Relaxed structures from a DFT study of interstitial O near the interface of monoclinic HfO2(001) on amorphous SiO2

They can include metastable forms and reference structures, such as a clean host or a free molecule. Learned potentials proposed many of the starting structures, and made any amorphous part.

A periodic cell (Hf50O179Si39, charge -2), relaxed in r2SCAN:
268
Lattice="11.4649 0 0 0.1224 11.5557 0 0 0 26.6217" pbc="T T T"
O 7.907 8.909 0.015
O 0.872 4.006 0.149
O 2.862 8.633 0.133
O 3.43 11.268 0.068
O 10.517 1.852 0.17
O 8.262 6.285 0.214
O 6.213 4.102 0.334
O 1.19 6.736 0.27
O 2.833 2.217 0.602
O 0.583 9.309 0.613
O 7.458 0.112 0.75
Hf 5.673 11.316 0.77
O 5.352 6.925 0.952
Hf 9.974 9.05 0.986
Hf 3.409 6.725 1.078
Hf 0.809 2.232 1.291
Hf 7.869 4.499 1.336
Hf 4.823 3.189 1.412
O 9.893 4.404 1.368
Hf 9.12 0.796 1.456
Hf 6.951 7.757 1.532
Hf 11.514 5.482 1.603
Hf 2.442 10.099 1.566
O 1.211 0.293 1.803
O 8.131 2.521 1.844
O 3.605 4.811 1.781
O 5.92 9.56 1.816
O 10.486 7.236 1.899
O 5.516 1.416 2.413
O 10.175 10.671 2.436
O 0.962 3.731 2.646
O 3.323 8.364 2.596
O 7.829 6.069 2.699
O 8.612 8.674 2.7
O 3.998 10.958 2.696
O 10.829 1.73 2.791
O 1.789 6.293 2.799
O 6.295 4.014 2.88
O 3.616 2.839 3.337
O 1.347 9.767 3.337
O 8.231 0.546 3.404
O 6.012 7.543 3.513
Hf 7.168 2.27 3.69
Hf 2.65 4.593 3.705
O 10.694 5.312 3.652
Hf 4.952 9.268 3.674
Hf 0.362 11.549 3.672
Hf 9.53 6.96 3.75
Hf 4.025 1.014 4.032
Hf 1.831 7.923 4.128
Hf 8.711 10.254 4.099
Hf 10.89 3.367 4.176
Hf 6.363 5.661 4.226
O 1.978 0.782 4.417
O 6.697 10.05 4.444
O 8.873 3.145 4.47
O 4.342 5.415 4.497
O 11.257 7.773 4.477
O 5.896 1.275 5.08
O 10.588 10.538 5.087
O 1.362 3.611 5.171
O 8.28 5.915 5.238
O 3.713 8.212 5.17
O 4.401 10.68 5.32
O 11.177 1.448 5.362
O 6.62 3.751 5.434
O 2.058 6.075 5.428
O 8.966 8.372 5.391
O 3.635 1.978 5.968
O 1.425 8.918 5.982
O 8.315 11.217 5.995
O 10.539 4.221 6.114
O 5.987 6.557 6.122
Hf 1.624 1.728 6.284
Hf 10.898 8.634 6.323
Hf 6.305 10.951 6.279
Hf 8.509 4.047 6.37
Hf 3.947 6.351 6.367
Hf 9.93 0.398 6.711
Hf 5.343 2.725 6.727
Hf 3.163 9.641 6.722
Hf 0.803 5.035 6.787
Hf 7.739 7.329 6.812
O 2.149 11.417 7.043
O 8.931 2.179 7.111
O 4.361 4.505 7.143
O 6.711 9.092 7.098
O 11.282 6.816 7.183
O 6.241 1.029 7.691
O 10.916 10.263 7.672
O 1.688 3.336 7.758
O 8.61 5.631 7.845
O 4.035 7.947 7.787
O 4.805 10.521 7.937
O 0.125 1.288 7.968
O 7.042 3.622 8.031
O 9.373 8.195 8.045
O 2.463 5.921 8.052
O 2.059 9.305 8.534
O 8.888 0.087 8.57
O 4.325 2.432 8.588
O 11.221 4.727 8.694
O 6.709 7.036 8.738
Hf 7.934 1.857 8.906
Hf 5.695 8.801 8.934
Hf 1.119 11.101 8.867
Hf 3.34 4.199 8.97
Hf 10.256 6.51 9.059
Hf 4.738 0.587 9.286
Hf 0.194 2.886 9.376
Hf 2.528 7.557 9.438
Hf 9.413 9.82 9.358
Hf 7.129 5.195 9.453
O 2.733 0.255 9.675
O 7.414 9.564 9.716
O 9.658 2.464 9.872
O 5.112 4.896 9.868
O 0.551 7.143 9.9
O 11.29 10.119 10.228
O 6.618 0.829 10.277
O 2.051 3.162 10.331
O 4.451 7.726 10.41
O 8.988 5.407 10.473
O 5.156 10.226 10.521
O 0.48 0.986 10.559
O 7.358 3.289 10.562
O 2.836 5.594 10.647
O 9.706 7.936 10.721
O 4.344 1.595 11.099
O 2.136 8.85 11.12
O 8.987 10.944 11.167
O 11.277 3.844 11.297
Hf 2.338 1.196 11.524
O 6.722 6.094 11.538
Hf 9.242 3.624 11.61
Hf 4.721 5.922 11.623
Hf 7.078 10.456 11.6
Hf 0.14 8.275 11.689
Hf 6.152 2.191 11.801
Hf 10.768 11.533 11.833
Hf 3.873 9.463 11.902
Hf 1.581 4.574 12.028
Hf 8.432 7.01 12.326
O 7.534 8.738 12.342
O 3.043 11.139 12.382
O 5.014 3.837 12.505
O 1.474 6.902 12.581
O 11.031 9.841 12.733
O 9.646 1.646 12.83
O 7.216 0.663 12.906
O 2.542 2.869 12.855
O 4.029 7.722 13.02
O 7.614 3.075 13.074
O 9.391 4.91 13.137
O 10.489 7.075 13.136
O 5.478 10.486 13.111
O 0.689 0.656 13.169
O 3.302 5.397 13.277
Si 4 3.072 13.542
O 4.781 1.575 13.629
Si 2.733 6.89 13.587
Si 8.25 1.707 13.668
O 0.521 4.796 13.672
Si 10.634 5.609 13.921
Si 5.029 0.028 14.251
O 8.019 6.908 14.306
O 1.614 9.823 14.276
Si 0.818 11.273 14.47
O 3.846 3.479 15.055
O 2.334 7.404 15.078
O 3.928 11.013 15.107
O 10.785 10.991 15.091
O 8.178 1.694 15.3
O 6.122 0.248 15.415
O 10.49 5.527 15.532
Si 1.618 8.788 15.533
O 8.959 9.044 15.557
O 1.509 0.416 15.716
Si 8.128 7.637 15.714
O 11.53 8.59 15.912
Si 10.349 9.712 16.003
Si 6.858 1.404 16.25
O 6.663 7.945 16.309
Si 2.883 11.126 16.316
O 5.956 2.761 16.457
Si 4.55 3.6 16.484
O 4.658 5.197 16.72
O 2.402 9.61 16.708
O 8.799 6.768 16.94
Si 10.136 5.875 17.057
O 3.478 2.999 17.523
O 4.438 7.762 17.507
O 10.237 10.227 17.517
O 3.394 0.339 17.578
O 7.171 0.786 17.714
Si 5.962 8.328 17.698
Si 3.975 6.225 17.787
O 11.305 6.757 17.75
O 2.371 6.122 17.87
O 6.239 9.906 17.894
O 10.006 4.575 18.06
Si 3.049 1.71 18.381
O 1.471 1.717 18.704
Si 6.992 11.079 18.72
Si 1.053 6.433 18.756
O 6.474 7.608 19.069
Si 10.045 10.549 19.074
O 4.584 5.745 19.197
O 8.439 10.657 19.346
O 10.712 0.361 19.413
Si 10.633 4.349 19.569
O 0.581 5.156 19.639
O 3.964 1.764 19.691
O 1.321 7.701 19.704
Si 0.342 1.463 19.845
Si 5.88 6.366 19.928
O 5.943 11.424 19.898
O 10.955 2.825 19.976
O 7.036 5.234 20.004
O 10.735 9.383 19.967
O 1.806 10.139 20.473
Si 0.719 8.925 20.554
Si 4.809 0.837 20.704
O 9.584 4.906 20.664
O 1.139 1.008 21.201
Si 8.092 5.095 21.234
O 5.297 6.803 21.379
O 5.808 1.786 21.527
O 3.659 0.036 21.552
Si 2.181 11.261 21.604
O 5.086 4.235 22.033
O 7.96 6.529 22.004
O 7.636 3.761 22.086
O 0.555 8.504 22.107
Si 6.173 3.092 22.398
Si 4.982 5.762 22.588
O 1.734 10.634 23.042
O 3.528 5.934 23.203
Si 7.455 6.873 23.54
Si 0.742 9.38 23.465
O 6.119 5.971 23.723
O 6.029 2.567 23.924
O 10.772 9.925 23.921
O 7.083 8.352 24.079
O 8.734 6.321 24.306
O 10.152 0.801 24.365
O 1.554 4.968 24.408
O 11.22 3.126 24.546
O 8.287 10.548 24.488
O 3.533 1.425 24.611
Si 3.141 5.242 24.632
O 1.309 8.463 24.657
Si 9.819 10.857 24.827
Si 4.781 2.459 24.946
O 4.01 3.886 24.903
Si 7.253 9.525 25.235
Si 11.108 1.7 25.271
Si 0.345 4.439 25.305
O 1.142 1.118 25.674
O 10.624 5.456 25.66
Si 9.43 6.556 25.727
O 5.912 10.289 25.661
O 3.483 6.217 25.804
O 10.191 7.957 25.9
Si 2.778 1.081 26.017
Si 1.349 8.217 26.263
O 5.224 1.811 26.382
O 9.996 10.814 26.437

A periodic cell (Hf50O179Si39, charge -2), relaxed in r2SCAN:
268
Lattice="11.4649 0 0 0.1224 11.5557 0 0 0 26.6217" pbc="T T T"
O 10.52 1.877 0.145
O 0.715 4.057 0.092
O 2.876 8.646 0.106
O 3.445 11.305 0.056
O 7.955 9.088 0.157
O 6.126 4.144 0.328
O 7.962 6.517 0.314
O 1.185 6.767 0.281
O 2.821 2.268 0.545
O 0.579 9.334 0.516
O 7.444 0.303 0.627
O 9.761 5.037 0.566
Hf 5.7 11.328 0.67
Hf 3.406 6.733 1.046
O 5.3 6.986 0.979
Hf 9.967 9.014 0.956
Hf 0.817 2.248 1.241
Hf 7.734 4.623 1.26
Hf 9.112 0.839 1.417
Hf 4.753 3.173 1.403
Hf 2.42 10.103 1.546
Hf 0.089 5.553 1.566
Hf 6.937 7.802 1.55
O 1.205 0.311 1.783
O 8.306 2.718 1.85
O 3.563 4.822 1.779
O 5.889 9.651 1.827
O 10.602 7.323 2.018
O 5.491 1.434 2.392
O 10.127 10.717 2.426
O 0.905 3.773 2.584
O 3.276 8.367 2.591
O 7.781 6.072 2.741
O 8.616 8.655 2.738
O 3.903 10.961 2.737
O 10.835 1.752 2.767
O 1.728 6.279 2.816
O 6.241 4.027 2.858
O 8.146 0.568 3.305
O 3.535 2.818 3.281
O 10.393 5.137 3.326
O 1.252 9.733 3.278
O 5.967 7.564 3.528
Hf 0.339 11.547 3.644
Hf 7.161 2.319 3.657
Hf 2.631 4.594 3.696
Hf 9.498 6.969 3.738
Hf 4.92 9.293 3.665
Hf 4.008 1.017 4.019
Hf 1.797 7.933 4.126
Hf 8.689 10.295 4.069
Hf 10.87 3.348 4.17
Hf 6.334 5.681 4.234
O 1.954 0.761 4.423
O 6.681 10.056 4.443
O 8.866 3.051 4.542
O 4.313 5.401 4.498
O 11.252 7.575 4.581
O 5.884 1.31 5.055
O 1.322 3.614 5.133
O 10.565 10.533 5.063
O 3.672 8.22 5.164
O 8.258 5.924 5.252
O 4.395 10.691 5.328
O 11.16 1.449 5.356
O 6.614 3.775 5.423
O 2.049 6.07 5.438
O 8.96 8.386 5.399
O 3.615 2.01 5.936
O 1.389 8.974 5.936
O 8.3 11.286 5.943
O 10.519 4.347 6.023
O 5.962 6.58 6.12
Hf 1.612 1.72 6.273
Hf 10.874 8.617 6.332
Hf 6.297 10.959 6.268
Hf 8.496 4.053 6.369
Hf 3.929 6.353 6.372
Hf 9.918 0.402 6.704
Hf 5.333 2.73 6.711
Hf 3.143 9.643 6.716
Hf 0.79 5.049 6.791
Hf 7.727 7.334 6.813
O 4.361 4.512 7.144
O 6.721 9.114 7.103
O 2.157 11.429 7.053
O 8.988 2.219 7.157
O 11.322 6.845 7.252
O 6.235 1.04 7.675
O 1.671 3.345 7.735
O 10.898 10.27 7.663
O 4.021 7.955 7.782
O 8.6 5.638 7.851
O 4.795 10.522 7.933
O 0.122 1.282 7.965
O 7.033 3.622 8.022
O 2.462 5.919 8.06
O 9.366 8.189 8.051
O 8.849 0.075 8.543
O 2.026 9.289 8.514
O 4.301 2.421 8.564
O 11.181 4.705 8.669
O 6.688 7.034 8.729
Hf 7.931 1.863 8.905
Hf 5.684 8.805 8.93
Hf 1.111 11.099 8.867
Hf 3.336 4.195 8.968
Hf 10.252 6.509 9.074
Hf 4.731 0.586 9.279
Hf 0.183 2.879 9.372
Hf 2.514 7.555 9.443
Hf 9.403 9.825 9.352
Hf 7.123 5.197 9.452
O 2.73 0.235 9.681
O 7.41 9.542 9.725
O 9.655 2.431 9.895
O 5.108 4.885 9.87
O 0.551 7.109 9.933
O 11.28 10.113 10.219
O 6.61 0.824 10.269
O 2.041 3.156 10.318
O 4.439 7.722 10.407
O 8.978 5.396 10.475
O 5.153 10.22 10.518
O 0.479 0.977 10.553
O 7.353 3.285 10.556
O 2.837 5.585 10.649
O 9.705 7.923 10.732
O 4.338 1.602 11.087
O 2.127 8.853 11.116
O 8.984 10.947 11.153
O 11.274 3.848 11.287
Hf 2.335 1.19 11.521
O 6.717 6.099 11.541
Hf 9.237 3.616 11.608
Hf 4.717 5.915 11.626
Hf 7.078 10.443 11.599
Hf 0.136 8.262 11.701
Hf 6.15 2.182 11.797
Hf 10.765 11.53 11.828
Hf 3.868 9.458 11.9
Hf 1.577 4.571 12.027
Hf 8.436 7.003 12.339
O 7.548 8.735 12.358
O 3.054 11.14 12.384
O 5.017 3.831 12.507
O 1.478 6.896 12.583
O 11.023 9.839 12.73
O 9.652 1.637 12.828
O 2.545 2.867 12.849
O 7.219 0.653 12.898
O 4.024 7.721 13.024
O 7.617 3.062 13.069
O 9.39 4.901 13.134
O 5.484 10.476 13.101
O 0.704 0.654 13.151
O 10.497 7.061 13.152
O 3.305 5.394 13.28
Si 4.003 3.063 13.541
O 4.782 1.563 13.623
Si 2.733 6.885 13.595
Si 8.255 1.694 13.662
O 0.522 4.787 13.672
Si 10.63 5.589 13.932
Si 5.039 0.015 14.246
O 8.062 6.902 14.327
O 1.615 9.816 14.27
Si 0.838 11.278 14.459
O 3.852 3.466 15.056
O 2.319 7.397 15.084
O 3.945 10.981 15.098
O 10.801 11.019 15.075
O 8.194 1.674 15.292
O 6.134 0.232 15.407
O 10.473 5.46 15.541
Si 1.609 8.785 15.533
O 8.956 9.092 15.523
O 1.54 0.415 15.7
Si 8.186 7.655 15.722
O 11.517 8.611 15.911
Si 10.347 9.747 15.985
Si 6.876 1.383 16.244
O 6.719 7.904 16.337
Si 2.903 11.111 16.307
O 5.977 2.74 16.439
Si 4.577 3.582 16.477
O 4.72 5.174 16.713
O 2.407 9.601 16.704
O 8.931 6.858 16.956
Si 10.21 5.881 17.069
O 3.511 2.986 17.526
O 10.224 10.27 17.495
O 3.426 0.327 17.561
O 4.516 7.733 17.565
O 7.192 0.779 17.711
O 11.476 6.691 17.672
Si 6.035 8.316 17.726
Si 4.104 6.18 17.836
O 6.289 9.899 17.874
O 2.511 6.053 17.974
O 10.023 4.638 18.133
Si 3.073 1.692 18.373
O 1.495 1.689 18.687
Si 7.019 11.073 18.72
Si 1.151 6.399 18.768
O 6.585 7.636 19.101
Si 10.062 10.552 19.063
O 4.806 5.681 19.197
O 10.737 0.351 19.424
O 8.462 10.662 19.359
Si 10.691 4.36 19.619
O 3.976 1.738 19.69
O 0.647 5.149 19.663
O 1.364 7.697 19.687
Si 0.374 1.452 19.84
O 10.762 9.361 19.914
O 5.949 11.392 19.884
O 10.997 2.818 19.958
Si 6.038 6.379 19.972
O 7.242 5.322 20.125
Si 0.739 8.916 20.526
O 1.822 10.133 20.46
Si 4.826 0.81 20.698
O 9.718 4.886 20.79
O 1.171 1.001 21.196
Si 8.234 5.056 21.388
O 5.403 6.807 21.401
O 5.838 1.759 21.5
O 3.679 0.012 21.557
Si 2.199 11.246 21.6
O 5.184 4.222 22.012
O 7.72 3.665 22.101
O 0.547 8.499 22.076
O 8.136 6.382 22.319
Si 6.236 3.046 22.384
Si 5.026 5.747 22.575
O 1.736 10.612 23.032
O 3.551 5.897 23.152
Si 0.75 9.346 23.446
O 6.049 5.939 23.797
Si 7.512 6.616 23.833
O 6.084 2.483 23.898
O 10.795 9.869 23.967
O 10.162 0.766 24.343
O 1.724 4.658 24.342
O 7.307 8.147 24.318
O 11.183 3.094 24.481
O 8.311 10.491 24.474
O 3.546 1.454 24.581
Si 3.217 5.185 24.59
O 1.337 8.408 24.614
O 8.472 5.726 24.73
Si 9.833 10.834 24.827
Si 4.834 2.443 24.916
O 4.181 3.909 24.896
Si 0.36 4.444 25.145
O 10.855 5.676 25.057
Si 11.099 1.698 25.235
Si 7.337 9.466 25.292
O 5.952 10.216 25.63
O 1.143 1.134 25.66
O 3.427 6.193 25.774
Si 9.47 6.205 25.947
Si 2.781 1.103 25.977
O 10.057 7.739 26.056
Si 1.372 8.227 26.221
O 5.226 1.812 26.369
O 10.005 10.823 26.437

A periodic cell (Hf50O179Si39, charge -1, net moment 1 μB), relaxed in r2SCAN:
268
Lattice="11.4649 0 0 0.1224 11.5557 0 0 0 26.6217" pbc="T T T"
O 3.412 11.273 0.048
O 10.504 1.872 0.122
O 0.584 4.078 0.106
O 7.98 8.956 0.14
O 7.08 6.451 0.168
O 1.155 6.737 0.223
O 2.887 8.593 0.158
O 6.075 3.996 0.299
O 2.786 2.251 0.521
O 9.657 5.328 0.455
O 0.595 9.328 0.521
O 7.429 0.211 0.698
Hf 5.662 11.314 0.69
Hf 9.982 9.055 0.974
Hf 3.349 6.691 1.144
Hf 0.786 2.235 1.247
Hf 7.638 4.627 1.187
Hf 9.091 0.858 1.419
Hf 4.68 3.124 1.395
O 5.257 6.746 1.473
Hf 0.071 5.583 1.599
Hf 6.884 7.861 1.649
Hf 2.413 10.096 1.568
O 3.431 4.732 1.743
O 1.194 0.313 1.787
O 8.29 2.749 1.787
O 5.784 9.585 1.807
O 10.606 7.369 2.01
O 5.475 1.436 2.395
O 10.115 10.716 2.409
O 0.878 3.773 2.584
O 7.812 6.115 2.65
O 3.263 8.372 2.636
O 8.595 8.682 2.718
O 3.9 10.973 2.737
O 10.813 1.753 2.754
O 6.24 4.065 2.81
O 1.718 6.294 2.78
O 8.18 0.625 3.322
O 3.542 2.821 3.315
O 10.362 5.151 3.283
O 1.235 9.742 3.286
Hf 7.136 2.353 3.648
Hf 0.206 0.004 3.656
Hf 2.609 4.579 3.705
Hf 9.47 6.992 3.737
O 6.088 7.679 3.688
Hf 4.886 9.307 3.726
Hf 3.999 1.014 4.045
Hf 8.666 10.33 4.074
Hf 10.848 3.355 4.17
Hf 6.314 5.712 4.187
Hf 1.774 7.943 4.154
O 1.94 0.769 4.421
O 4.294 5.457 4.435
O 6.65 10.176 4.39
O 8.845 3.084 4.509
O 11.232 7.574 4.575
O 5.878 1.34 5.052
O 1.306 3.619 5.129
O 10.551 10.553 5.056
O 8.239 5.943 5.205
O 3.658 8.236 5.182
O 11.143 1.47 5.344
O 4.373 10.706 5.337
O 6.589 3.8 5.381
O 2.033 6.075 5.414
O 8.938 8.41 5.374
O 3.601 1.996 5.95
O 1.367 8.978 5.939
O 10.497 4.371 5.996
O 8.29 11.277 5.952
O 5.946 6.529 6.126
Hf 1.595 1.73 6.284
Hf 10.843 8.63 6.335
Hf 6.286 10.983 6.276
Hf 8.469 4.073 6.351
Hf 3.916 6.36 6.369
Hf 9.906 0.42 6.709
Hf 5.322 2.748 6.706
Hf 3.12 9.654 6.74
Hf 0.77 5.063 6.791
Hf 7.694 7.345 6.792
O 2.129 11.435 7.047
O 8.96 2.235 7.128
O 4.314 4.506 7.106
O 6.676 9.115 7.059
O 11.304 6.858 7.238
O 6.218 1.049 7.665
O 1.65 3.352 7.728
O 10.881 10.278 7.656
O 8.579 5.651 7.819
O 4.003 7.955 7.779
O 4.776 10.532 7.93
O 0.101 1.293 7.956
O 7.007 3.637 7.995
O 2.441 5.927 8.043
O 9.342 8.203 8.027
O 8.842 0.097 8.537
O 2.013 9.302 8.517
O 4.299 2.441 8.562
O 11.161 4.717 8.65
O 6.683 7.056 8.713
Hf 7.912 1.88 8.896
Hf 5.664 8.815 8.928
Hf 1.091 11.112 8.873
Hf 3.317 4.205 8.962
Hf 10.229 6.523 9.065
Hf 4.709 0.6 9.279
Hf 9.386 9.836 9.348
Hf 0.163 2.894 9.372
Hf 7.105 5.213 9.439
Hf 2.497 7.558 9.447
O 2.709 0.257 9.669
O 7.389 9.568 9.696
O 5.09 4.91 9.841
O 9.635 2.452 9.873
O 0.53 7.116 9.92
O 11.265 10.124 10.213
O 6.595 0.839 10.255
O 2.028 3.17 10.31
O 8.964 5.405 10.449
O 4.429 7.737 10.397
O 0.459 0.992 10.549
O 7.332 3.3 10.538
O 5.134 10.232 10.509
O 2.822 5.6 10.634
O 9.686 7.938 10.713
O 4.321 1.605 11.083
O 2.113 8.852 11.111
O 8.968 10.952 11.142
O 11.256 3.86 11.273
Hf 2.316 1.203 11.526
O 6.705 6.104 11.522
Hf 9.218 3.628 11.598
Hf 4.703 5.924 11.617
Hf 7.058 10.459 11.588
Hf 0.119 8.268 11.696
Hf 6.134 2.193 11.789
Hf 10.748 11.536 11.829
Hf 3.856 9.466 11.897
Hf 1.562 4.583 12.023
Hf 8.416 7.017 12.338
O 7.518 8.743 12.334
O 3.029 11.144 12.367
O 5.001 3.843 12.481
O 1.462 6.895 12.571
O 11 9.841 12.721
O 9.635 1.65 12.807
O 2.534 2.879 12.85
O 7.205 0.663 12.883
O 4.012 7.719 13.008
O 7.601 3.071 13.055
O 9.367 4.915 13.12
O 10.48 7.068 13.137
O 5.465 10.493 13.086
O 0.686 0.657 13.15
O 3.288 5.396 13.264
Si 3.995 3.085 13.536
O 4.771 1.58 13.618
Si 8.242 1.702 13.65
Si 2.718 6.887 13.584
O 0.499 4.79 13.658
Si 10.609 5.596 13.923
Si 5.025 0.028 14.239
O 8.051 6.921 14.322
O 1.597 9.818 14.259
Si 0.823 11.281 14.46
O 3.883 3.516 15.044
O 2.304 7.396 15.07
O 3.928 10.991 15.083
O 10.785 11.018 15.071
O 8.187 1.675 15.277
O 6.125 0.234 15.396
O 10.46 5.465 15.531
Si 1.593 8.784 15.521
O 8.934 9.101 15.535
O 1.526 0.411 15.701
Si 8.175 7.657 15.729
O 11.5 8.606 15.895
Si 10.335 9.746 15.985
Si 6.876 1.377 16.237
Si 2.892 11.105 16.3
O 5.979 2.731 16.444
O 6.708 7.875 16.352
Si 4.586 3.582 16.481
O 2.398 9.593 16.69
O 4.746 5.163 16.768
O 8.933 6.862 16.955
Si 10.21 5.883 17.064
O 3.498 2.967 17.497
O 10.235 10.261 17.499
O 3.42 0.308 17.557
O 4.513 7.724 17.595
O 7.202 0.763 17.698
O 11.482 6.686 17.664
Si 6.035 8.302 17.742
Si 4.106 6.172 17.872
O 6.301 9.884 17.869
O 2.513 6.036 17.985
O 10.02 4.641 18.13
Si 3.07 1.68 18.357
O 1.494 1.68 18.678
Si 7.026 11.062 18.71
Si 1.151 6.394 18.767
O 6.582 7.632 19.128
Si 10.065 10.544 19.066
O 4.787 5.695 19.255
O 10.738 0.343 19.428
O 8.465 10.653 19.36
Si 10.691 4.353 19.61
O 3.979 1.736 19.672
O 0.64 5.15 19.668
O 1.366 7.692 19.688
Si 0.375 1.447 19.831
O 10.998 2.812 19.948
O 10.764 9.356 19.925
O 5.947 11.381 19.867
Si 6.037 6.383 20.006
O 7.24 5.325 20.17
Si 0.746 8.913 20.524
O 1.828 10.131 20.461
Si 4.829 0.805 20.674
O 9.721 4.864 20.795
O 1.175 1.005 21.191
Si 8.249 5.032 21.408
O 3.686 0.018 21.548
O 5.852 1.751 21.47
O 5.437 6.793 21.461
Si 2.206 11.253 21.589
O 7.727 3.647 22.13
O 5.184 4.191 22.056
O 0.567 8.498 22.082
Si 6.246 3.009 22.389
O 8.206 6.339 22.38
Si 5.061 5.715 22.616
O 1.744 10.629 23.03
O 3.614 5.898 23.252
Si 0.772 9.358 23.44
O 6.114 5.865 23.828
Si 7.513 6.649 23.84
O 6.101 2.393 23.89
O 10.806 9.861 23.967
O 7.251 8.183 24.248
O 10.135 0.755 24.328
O 11.243 3.048 24.453
O 1.883 4.535 24.455
O 8.303 10.47 24.5
O 3.524 1.447 24.572
O 1.372 8.433 24.619
Si 3.346 5.156 24.684
O 11.014 5.633 24.802
Si 9.831 10.817 24.816
Si 4.858 2.373 24.915
O 4.296 3.873 24.946
O 8.489 5.909 24.866
Si 0.461 4.364 25.115
Si 11.095 1.658 25.22
Si 7.33 9.434 25.299
O 1.123 1.083 25.655
Si 9.813 6.24 25.7
O 5.956 10.175 25.678
O 3.55 6.16 25.877
Si 2.76 1.072 25.961
O 10.14 7.774 25.991
Si 1.389 8.224 26.221
O 5.2 1.708 26.368
O 10.005 10.819 26.428
